Calculated properties

CuAu-type CuInS2, +0.5% uniaxial strain along [110] by HSE → calculated bandgap energy 1.24 eV [lab value: unstrained CuInS2 (chalcopyrite, I-42d): band gap 1.55 eV]
HfNbS4 [P-3m1], +2.4% uniaxial strain along [1-100] by HSE → calculated bandgap energy 0.00 eV